{"formula": "TaLaO4", "sg": "Cmc2_1", "xc": "PBE", "remark": "doubtful", "hole effective mass m_h* harmonically averaged over directions [mₑ]": 2.734}